According to LAK on r2SCAN geometries, an O atom (bonded to 2 In and 2 Zn; 3.66 Å from the defect) at interstitial H (charge +1; as a hydroxyl; nearest metals Zn at 2.4 Å, In at 2.5 Å, Zn at 2.5 Å, In at 2.9 Å and Zn at 3.1 Å) in amorphous In-Zn oxide (In:Zn = 2:1) (remark: such values missed their lab check; a learned potential made the glass) has a ¹⁷O quadrupole coupling constant (C_Q) of 2.15 MHz.
According to r2SCAN meta-GGA, an O atom (bonded to 4 In; 3.04 Å from the defect) at interstitial H (charge -1; as H on metal; nearest metals In at 2.0 Å, In at 2.0 Å, Zn at 2.6 Å, Zn at 3.0 Å and Ga at 3.2 Å) in a-InGaZnO (In:Ga:Zn = 5:1:3) (remark: such values missed their lab check; a learned potential made the glass; usually not the lowest form at this charge) has a ¹⁷O quadrupole coupling constant (C_Q) of -2.39 MHz and an electric field gradient asymmetry parameter of 0.79.
At the LAK on r2SCAN geometries level, an O atom (bonded to 2 In and 1 Ga at 1.84 to 2.17 Å) in amorphous In-Ga-O with In:Ga = 1:2 (defect-free, quenched sample 5) (remark: such values missed their lab check; a learned potential made the glass) shows a ¹⁷O quadrupole coupling constant (C_Q) of 4.74 MHz.
At the LAK on r2SCAN geometries level, an O atom (bonded to 1 In and 3 Zn at 1.97 to 2.16 Å) in amorphous In-Zn-O with In:Zn = 1:2 (defect-free, quenched sample 3) (remark: such values missed their lab check; a learned potential made the glass) shows a ¹⁷O quadrupole coupling constant (C_Q) of -1.70 MHz.
According to HSE06 on r2SCAN geometries, an O atom (neighbours Zn at 1.94 Å (which has 3 O), Zn at 1.98 Å (4 O), Zn at 1.98 Å (4 O), In at 2.16 Å (5 O); 3.17 Å from the defect) at an O vacancy (charge +2; the missing O was bonded to 1 In and 2 Zn; nearest metals In at 2.2 Å, Zn at 2.7 Å, Zn at 2.8 Å, Zn at 2.8 Å and Zn at 3.0 Å) in a-InGaZnO (In:Ga:Zn = 5:1:6) (remark: such values missed their lab check; a learned potential made the glass; includes a lasting rearrangement of the glass; the sign means little, as η is near 1) has a ¹⁷O quadrupole coupling constant (C_Q) of -2.48 MHz and an electric field gradient asymmetry parameter of 0.98.
According to r2SCAN with semicore states, an O atom (bonded to 1 In and 3 Zn at 1.98 to 2.33 Å) in amorphous In-Zn-O with In:Zn = 1:3 (defect-free, quenched sample 5) (remark: such values missed their lab check; a learned potential made the glass) has a ¹⁷O quadrupole coupling constant (C_Q) of 2.69 MHz.
According to HSE06 on r2SCAN geometries, an O atom (bonded to 2 In and 2 Ga; 3.78 Å from the defect) at an O vacancy holding two H (charge 0; as two H on metals; the missing O was bonded to 4 In; nearest metals In at 2.2 Å, In at 2.2 Å, In at 2.3 Å, In at 2.4 Å and Ga at 3.7 Å) in amorphous In-Ga-O with In:Ga = 2:1 (remark: such values missed their lab check; a learned potential made the glass) has a ¹⁷O quadrupole coupling constant (C_Q) of 3.62 MHz.
According to r2SCAN meta-GGA, an O atom (bonded to 1 Ga and 2 Zn; 3.48 Å from the defect) at an O vacancy with one H 3.5 Å away (charge -1; as H on metal; the missing O was bonded to 1 In, 1 Ga and 1 Zn; the metals nearest to the vacant site are Zn at 1.7 Å, In at 1.9 Å, In at 2.4 Å, Zn at 3.3 Å and In at 3.4 Å) in amorphous In-Ga-Zn oxide (In:Ga:Zn = 2:1:2) (remark: such values missed their lab check; a learned potential made the glass; it may ionize in a larger cell; metals trap two of the electrons, and in HSE06 such forms are almost never as stable as charge +1) has a ¹⁷O quadrupole coupling constant (C_Q) of 4.56 MHz and an electric field gradient asymmetry parameter of 0.28.
According to r2SCAN with semicore states, an O atom (bonded to 2 In, 1 Ga and 1 Zn at 1.84 to 2.30 Å) in a-InGaZnO (In:Ga:Zn = 2:1:3) (defect-free, quenched sample 7) (remark: such values missed their lab check; a learned potential made the glass) has a ¹⁷O quadrupole coupling constant (C_Q) of 2.10 MHz.
According to r2SCAN meta-GGA, an O atom (bonded to 2 In and 1 Ga; 3.44 Å from the defect) at interstitial H (charge +1; as a hydroxyl; nearest metals Ga at 2.3 Å, In at 2.5 Å, In at 2.5 Å, Ga at 2.6 Å and Ga at 2.8 Å) in a-InGaZnO (In:Ga:Zn = 1:4:1) (remark: such values missed their lab check; a learned potential made the glass) has a ¹⁷O quadrupole coupling constant (C_Q) of 5.43 MHz and an electric field gradient asymmetry parameter of 0.59.
At the LAK on r2SCAN geometries level, an O atom (bonded to 1 In and 3 Zn; 2.94 Å from the defect) at interstitial H (charge -1; as H on metal; nearest metals Zn at 1.7 Å, In at 1.9 Å, Zn at 2.7 Å, Zn at 2.8 Å and Zn at 3.0 Å) in amorphous In-Zn-O with In:Zn = 1:5 (remark: such values missed their lab check; a learned potential made the glass; usually not the lowest form at this charge; includes a lasting rearrangement of the glass; the sign means little, as η is near 1) shows a ¹⁷O quadrupole coupling constant (C_Q) of 1.48 MHz.
According to LAK on r2SCAN geometries, an O atom (bonded to 2 Ga and 1 Zn at 1.83 to 2.03 Å) in amorphous Ga-Zn oxide (Ga:Zn = 1:1) (defect-free, quenched sample 5) (remark: such values missed their lab check; a learned potential made the glass) has a ¹⁷O quadrupole coupling constant (C_Q) of -2.78 MHz.
According to LAK on r2SCAN geometries, an O atom (bonded to 3 Ga at 1.89 to 1.92 Å) in a-InGaZnO (In:Ga:Zn = 1:2:1) (defect-free, quenched sample 5) (remark: such values missed their lab check; a learned potential made the glass) has a ¹⁷O quadrupole coupling constant (C_Q) of 5.35 MHz.
According to HSE06 on r2SCAN geometries, an O atom (bonded to 3 Ga; 3.41 Å from the defect) at interstitial H (charge -1; as a hydroxyl; nearest metals Ga at 2.6 Å, In at 2.7 Å, Ga at 2.8 Å, Ga at 3.1 Å and Ga at 3.2 Å) in amorphous In-Ga oxide (In:Ga = 1:5) (remark: such values missed their lab check; a learned potential made the glass; metals trap two of the electrons, and in HSE06 such forms are almost never as stable as charge +1; includes a lasting rearrangement of the glass) has a ¹⁷O quadrupole coupling constant (C_Q) of 6.29 MHz.
According to r2SCAN meta-GGA, an O atom (bonded to 1 Ga and 2 Zn; 3.77 Å from the defect) at interstitial H (charge +1; as a hydroxyl; nearest metals Ga at 2.4 Å, Zn at 2.4 Å, Zn at 2.5 Å, Ga at 2.6 Å and Zn at 2.7 Å) in amorphous Ga-Zn oxide (Ga:Zn = 1:5) (remark: such values missed their lab check; a learned potential made the glass) has a ¹⁷O quadrupole coupling constant (C_Q) of 4.27 MHz and an electric field gradient asymmetry parameter of 0.78.
According to LAK on r2SCAN geometries, an O atom (bonded to 4 In; 3.39 Å from the defect) at interstitial H (charge -1; as H on metal; nearest metals In at 1.8 Å, In at 1.9 Å, Zn at 2.2 Å, Zn at 3.5 Å and In at 3.5 Å) in amorphous In-Zn-O with In:Zn = 5:1 (remark: such values missed their lab check; a learned potential made the glass; usually not the lowest form at this charge; the sign means little, as η is near 1) has a ¹⁷O quadrupole coupling constant (C_Q) of 2.13 MHz.